Simulation summary

When the (001) facet of pyrite-type SiN₂ (6.7-Å-thick slab) is calculated with HSE06, the valence band maximum below the vacuum level is 6.62 eV.

We ran HSEsol on the (010) facet of monoclinic BaCuBiSe₃ (P2₁/m, monoclinic) (4.2-Å-thick slab) (remark: doubtful: it includes the strain energy of another functional's geometry) and found that its specific surface energy is 0.40 J m-2.

We ran r²SCAN on substitutional lead on the silver site (Pb(Ag)) (site 2 of 3) in tetragonal Ag₅Cu₃ (P4/mmm, tetragonal) (on 1 of 20 sublattice sites) (remark: doubtful) and found that its density of states N(E) averaged over approximately EF ± 0.4 eV is 0.297 states/eV per atom.

We ran BEEF-vdW on the (100) surface of PtNi3Al4 (I4/mmm) (6.2 Å film) (remark: doubtful: it includes the strain energy of another functional's geometry) and found that its specific surface energy is 1.50 J m-2.

When tetragonal Mg₂CdZnSe₄ (I-42m, tetragonal) is calculated with PBEsol, the formation energy is -0.91 eV atom⁻¹.

We ran PBEsol on the (100) facet of tetragonal Cd₄HgTe₅ (I-4m2, tetragonal) (4.6-Å-thick slab) and found that its electron affinity is 3.64 eV.

We ran PBEsol on the (010) surface of PtSbSe (Pmn21) (5.2 Å film) (remark: doubtful) and found that its density of states N(E) averaged over approximately EF ± 0.2 eV is 0.509 states/eV per atom.

We ran SevenNet-0 (machine-learned potential) on Hf8FeCoZn2 (I4/mmm) and found that its formation energy is -0.21 eV atom⁻¹.

When a neutral missing gold atom (v(Au)) (site 2 of 3) in tetragonal Sr₂Au₄CuSi₃ (P-4m2, tetragonal) (30-atom supercell) is calculated with PBEsol, the density of states N(E) averaged over approximately EF ± 0.4 eV is 0.381 states/eV per atom.

We ran RPA@r²SCAN on Nb4RuRhAl6 (P-3m1) and found that its formation energy is -0.55 eV atom⁻¹.

We ran r²SCAN+SOC on the (100) surface of BaMgAg (P4/nmm) (7.0 Å film) and found that its WF is 2.72 eV.

When Ag2MnSnS4 (I-4) is calculated with r²SCAN+rVV10, the largest on-site spin moment is 4.287 Bohr magnetons.

We ran PET-OMat-S (machine-learned potential) on substitutional selenium on the chlorine site (Se(Cl)) in trigonal SrH₁₂O₆Cl₂ (P321, trigonal) (on 1 of 4 sublattice sites) and found that its energy of substitution is 3.15 eV.

When the (100) facet of orthorhombic Ca₂PtO₄ (Pbam, orthorhombic) (11.4-Å-thick slab) is calculated with HISS+SOC, the calculated minimum direct energy gap is 2.267 eV.

When the (010) surface of Ag2AsSe3 (Imm2) (18.0 Å film) is calculated with HSE06 (remark: doubtful), the WF is 5.56 eV.

When neutral interstitial hydrogen (Hᵢ) in tetragonal CdZn₂SSe₂ (I-4m2, tetragonal) (30-atom supercell) is calculated with r²SCAN, the largest displacement magnitude among host-lattice atoms is 0.543 Å.

We ran SCAN0 on monoclinic Bi₂As₂Se₄TeS (P2/m, monoclinic) (remark: doubtful: it includes the strain energy of another functional's geometry) and found that its ΔE_mix vs. R-3m BiAsSe₂Te and R-3m BiAsSe₂S is -0.963 meV per atom.

We ran r²SCAN on substitutional zinc on the aluminum site (Zn(Al)) in tetragonal AuCu₂AlS₄ (I-42m, tetragonal) (on 1 of 4 sublattice sites) and found that its a-axis lattice constant is 5.380 Å, its cell parameter along the c axis is 10.51 Å, its average distance from the dopant site to its 4 nearest neighbors is 2.304 Å and its ΔV/V (per-atom volumes) is -0.127 %.

We ran PBEsol on the (0001) facet of hexagonal ZrZn₃ (P6₃/mmc, hexagonal) (4.3-Å-thick slab) and found that its specific surface energy is 1.52 J m-2.

We ran TM on a 2D slab of monoclinic W₅S₇Se₃ (Cm, monoclinic) (layer count 1) (remark: doubtful: it includes the strain energy of another functional's geometry) and found that its formation energy is -0.79 eV atom⁻¹.

We ran PBEsol on the (10-10) facet of rhombohedral Sc₄Rh₂CoPd (R-3m, rhombohedral) (6.5-Å-thick slab) and found that its specific surface energy is 1.86 J m-2.

When the (100) facet of monoclinic Zr₂Ti₄MoN₇ (C2/m, monoclinic) (9.6-Å-thick slab) is calculated with PBEsol, the WF is 3.07 eV.

We ran r²SCAN on substitutional lead on the germanium site (Pb(Ge)) in monoclinic Ag₂CdGeSe₃Te (Cm, monoclinic) (on 1 of 4 sublattice sites) and found that its a-axis lattice constant is 8.640 Å, its b lattice parameter is 8.471 Å, its cell parameter along the c axis is 7.511 Å, its average distance from the dopant site to its 4 nearest neighbors is 2.725 Å and its ΔV/V (per-atom volumes) is 2.226 %.

We ran LDA on the (100) facet of tetragonal ZrS (P4/nmm, tetragonal) (12.5-Å-thick slab) and found that its density of states N(E) averaged over approximately EF ± 0.2 eV is 0.541 states/eV per atom.